TiMoZrSe3Te3 [Cm]
functional: SCAN+rVV10
remark: doubtful: it includes the strain energy of another functional's geometry
mixing energy relative to Mo2TiSe3Te3 and Zr2TiSe3Te3 in the Cm structure: 104.7 meV/atom